Computed values

| crystal | space group | method | remark | result |
|---|---|---|---|---|
| NaLa(SeO4)2 | P-1 | DFT (r2SCAN) | - | principal component of the electric field gradient at the sodium site 0.92 ×10²¹ V/m²; η of the EFG at Na 0.23; magnitude of the Na quadrupole coupling constant 2.31 MHz; highest pure quadrupole resonance frequency of sodium 1.16 MHz; principal component of the electric field gradient at the lanthanum site 11.3 ×10²¹ V/m²; η of the EFG at La 0.74 |
| La2FeCoGe2C | Cm | DFT (r2SCAN) | - | C 2p contribution to N(EF) in states per eV per C atom 0.072 |
| Zr2RuAg | P4/mmm | DFT (r2SCAN) | - | ΔEf -0.32 eV per atom |
| LaMnAgGe2 | I-4m2 | DFT (r2SCAN) | - | ΔEf -0.56 eV per atom |
| C10H6Cl2N2S2 | P-1 | r²SCAN+rVV10 | - | splitting of the top two valence bands 0.19 eV |
| Tb3YN4 | Cmmm | r²SCAN shifted to the HSE06 gap | 4f levels left out | calculated offset of the absorption onset above the band gap 0.28 eV; direct optical absorption onset E_onset at 10 μm⁻¹ 1.30 eV; direct absorption coefficient at 589 nm 21 per μm; ideal PCE at 0.5 μm absorber thickness (direct transitions only) 23.3 % |
| BaMg9Al2 | I41/amd | DFT (r2SCAN) | - | ε1 at 633 nm -22; imaginary relative permittivity (2nk) at 633 nm 26 |
| YScNi2Si4 | Amm2 | DFT (r2SCAN) | - | interband ε2 at 3 eV 14; interband ε2 at 5 eV 9.8 |
| Ca2PdGa6 | P-3m1 | DFT (r2SCAN) | - | principal component of the electric field gradient at the calcium site 1.39 ×10²¹ V/m²; η of the EFG at Ca 0.00; magnitude of the Ca quadrupole coupling constant 1.38 MHz; highest pure quadrupole resonance frequency of calcium 0.295 MHz; principal component of the electric field gradient at the palladium site -2.07 ×10²¹ V/m²; η of the EFG at Pd 0.00 |
| Sr3Mn2PuO9 | C2/m | r²SCAN+U | - | electron density-of-states effective mass 3.5 mₑ; effective density of states in the conduction band at 300 K 1.6e+20 cm^-3; energy offset of the next same-spin conduction band 0.11 eV; hole mass 4.5 mₑ; mdh* 8.5 mₑ; 300 K effective density of valence-band states NV 6.2e+20 cm^-3 |
| barium dodecahydro-closo-dodecaborate | P31c | DFT (r2SCAN) | - | principal component of the electric field gradient at the barium site -2.33 ×10²¹ V/m²; η of the EFG at Ba 0.00; magnitude of the Ba quadrupole coupling constant 13.3 MHz; highest pure quadrupole resonance frequency of barium 6.65 MHz |
| copper(II) hexafluorotitanate | P-1 | DFT (r2SCAN) | - | ΔEf -2.98 eV per atom |
| ordered In0.2Ga0.8I | Immm | r²SCAN+rVV10 | - | splitting of the top two valence bands 0.33 eV |
| Ac2O2Se | P-3m1 | DFT (r2SCAN) | - | hydrostatic pressure coefficient of the energy gap 40.8 meV/GPa; calculated band-gap deformation potential dE_g/d ln V -3.62 eV; calculated logarithmic volume derivative of the minimum direct bandgap -3.91 eV; bulk modulus −V(∂P/∂V) 88.6 GPa |
| Th4CmO10 | I4/mmm | hybrid DFT (HSE06) | - | calculated min. direct gap 1.23 eV; calculated E_gap with SO coupling 1.26 eV |
| Ca4LaMg5 | P4/mmm | DFT (r2SCAN) | - | ΔEf -0.09 eV per atom |